Computed values

a-InGaZnO4 (cooling rate 270 K/ps), Ga atom (bonded to 5 O; 3.48 Å from the defect) at interstitial H (charge -1; as a hydroxyl; nearest metals Ga at 2.5 Å, Zn at 2.6 Å, Zn at 2.7 Å, In at 2.7 Å and Zn at 2.8 Å); HSE06 on r2SCAN geometries (remark: such values missed their lab check; a learned potential made the glass; it may ionize in a larger cell; metals trap two of the electrons, and in HSE06 such forms are almost never as stable as charge +1; includes a lasting rearrangement of the glass; the sign means little, as η is near 1); ⁷¹Ga QCC (C_Q) -12.7 MHz
a-InGaZnO (In:Ga:Zn = 3:2:1), Ga atom (bonded to 5 O; to 6 O without the defect; 2.83 Å from the defect) at interstitial H (charge -1; as H on metal; nearest metals Ga at 1.8 Å, In at 2.0 Å, Zn at 2.4 Å, In at 2.5 Å and Ga at 2.8 Å); LAK on r2SCAN geometries (remark: such values missed their lab check; a learned potential made the glass; usually not the lowest form at this charge; includes a lasting rearrangement of the glass); ⁷¹Ga QCC (C_Q) 17.3 MHz
Ga2O3 in the amorphous phase, Ga atom (bonded to 4 O at 1.78 to 1.88 Å), sample 3, generated by quenching, no defect introduced; LAK on r2SCAN geometries (remark: such values missed their lab check; a learned potential made the glass; the sign means little, as η is near 1); ⁷¹Ga QCC (C_Q) 17.2 MHz
amorphous In-Ga-Zn oxide (In:Ga:Zn = 2:1:2), Ga atom (bonded to 5 O at 1.89 to 2.08 Å), defect-free, quenched sample 2; LAK on r2SCAN geometries (remark: such values missed their lab check; a learned potential made the glass); ⁷¹Ga QCC (C_Q) 13.8 MHz
a-InGaZnO (In:Ga:Zn = 1:3:2), Ga atom (bonded to 5 O at 1.87 to 2.06 Å), sample 3, generated by quenching, no defect introduced; r²SCAN (remark: such values missed their lab check; a learned potential made the glass); ⁷¹Ga QCC (C_Q) -14.6 MHz; electric field gradient asymmetry parameter 0.73
amorphous In-Ga-Zn oxide (In:Ga:Zn = 2:2:1), Ga atom (bonded to 4 O at 1.85 to 1.90 Å), defect-free, quenched sample 3; r²SCAN (remark: such values missed their lab check; a learned potential made the glass; the sign means little, as η is near 1); ⁷¹Ga QCC (C_Q) 13.9 MHz; electric field gradient asymmetry parameter 0.95
amorphous InGaO_x (In/Ga = 1/1), Ga atom (bonded to 4 O; 2.55 Å from the defect) at interstitial H (charge -1; as H on metal; nearest metals Ga at 1.6 Å, Ga at 2.5 Å, Ga at 2.5 Å, In at 2.9 Å and Ga at 3.2 Å); r²SCAN (remark: such values missed their lab check; a learned potential made the glass; usually not the lowest form at this charge); ⁷¹Ga QCC (C_Q) 17.6 MHz; electric field gradient asymmetry parameter 0.55
amorphous In-Ga oxide (In:Ga = 1:5), Ga atom (bonded to 4 O at 1.81 to 1.89 Å) (the higher in coupling of 2 such), defect-free, quenched sample 2; LAK on r2SCAN geometries (remark: such values missed their lab check; a learned potential made the glass); ⁷¹Ga QCC (C_Q) 18.6 MHz
amorphous GaZnO_x (Ga/Zn = 1/5), Ga atom (bonded to 4 O; 3.23 Å from the defect) at an O vacancy (charge +2; the missing O was bonded to 1 Ga and 2 Zn; nearest metals Zn at 2.0 Å, Ga at 2.0 Å, Zn at 2.5 Å, Zn at 3.2 Å and Ga at 3.2 Å); HSE06 on r2SCAN geometries (remark: such values missed their lab check; a learned potential made the glass); ⁷¹Ga QCC (C_Q) 27.0 MHz
amorphous GaZnO_x (Ga/Zn = 2/1), Ga atom (bonded to 6 O; 3.88 Å from the defect) at interstitial H (charge -1; as H on metal; nearest metals Zn at 1.7 Å, Zn at 1.8 Å, Zn at 1.9 Å, Ga at 3.1 Å and Ga at 3.5 Å); HSE06 on r2SCAN geometries (remark: such values missed their lab check; a learned potential made the glass; usually not the lowest form at this charge; includes a lasting rearrangement of the glass); ⁷¹Ga QCC (C_Q) -23.5 MHz
a-InGaZnO (In:Ga:Zn = 1:1:4), Ga atom (with a share of the trapped electrons; neighbours O at 1.89, 1.91 and 1.94 Å; nearest metal Zn at 2.93 Å; 2.48 Å from the defect) at interstitial H (charge -1; as a hydroxyl; nearest metals Ga at 2.5 Å, In at 2.5 Å, In at 2.6 Å, In at 2.7 Å and Zn at 2.8 Å); HSE06 on r2SCAN geometries (remark: such values missed their lab check; a learned potential made the glass; it may ionize in a larger cell; metals trap two of the electrons, and in HSE06 such forms are almost never as stable as charge +1; includes a lasting rearrangement of the glass); ⁷¹Ga QCC (C_Q) -11.8 MHz; electric field gradient asymmetry parameter 0.51
a-InGaZnO (In:Ga:Zn = 2:3:1), Ga atom (bonded to 5 O at 1.86 to 2.04 Å), sample 2, generated by quenching, no defect introduced; HSE06 on r2SCAN geometries (remark: such values missed their lab check; a learned potential made the glass); ⁷¹Ga QCC (C_Q) 15.8 MHz
amorphous In-Ga-Zn oxide (In:Ga:Zn = 2:1:1), Ga atom (bonded to 4 O at 1.82 to 1.97 Å), defect-free, quenched sample 7; HSE06 on r2SCAN geometries (remark: such values missed their lab check; a learned potential made the glass; the sign means little, as η is near 1); ⁷¹Ga QCC (C_Q) -21.7 MHz
a-InGaZnO (In:Ga:Zn = 1:2:1), Ga atom (bonded to 5 O at 1.83 to 2.14 Å), sample 4, generated by quenching, no defect introduced; LAK on r2SCAN geometries (remark: such values missed their lab check; a learned potential made the glass); ⁷¹Ga QCC (C_Q) -25.2 MHz
amorphous InGaO_x (In/Ga = 1/2), Ga atom (bonded to 4 O; to 5 O without the defect; 2.16 Å from the defect) at an O vacancy holding two H (charge +2; as one H on metal and a hydroxyl; the missing O was bonded to 1 In and 2 Ga; nearest metals Ga at 1.8 Å, In at 2.1 Å, Ga at 2.2 Å, In at 3.3 Å and Ga at 3.6 Å); HSE06 on r2SCAN geometries (remark: such values missed their lab check; a learned potential made the glass; the structure isn't a minimum in HSE06); ⁷¹Ga QCC (C_Q) -24.3 MHz
amorphous GaZnO_x (Ga/Zn = 5/1), Ga atom (bonded to 4 O and 1 H; to 4 O without the defect; 1.98 Å from the defect) at an O vacancy holding one H (charge +1; as H on metal; the missing O was bonded to 3 Ga; nearest metals Ga at 1.8 Å, Ga at 2.2 Å, Ga at 2.4 Å, Ga at 3.3 Å and Ga at 3.5 Å); r²SCAN (remark: such values missed their lab check; a learned potential made the glass); ⁷¹Ga QCC (C_Q) -25.4 MHz; electric field gradient asymmetry parameter 0.79